Simulation summary

LDA gives interstitial H in Ta3WSi4As4 in P4mm an E_b of one added H atom of -1.00 eV, a volume occupied by a single inserted H atom of 6.3 Å³ and a change in total magnetization of the cell upon insertion of one H atom of 0.00 Bohr magnetons.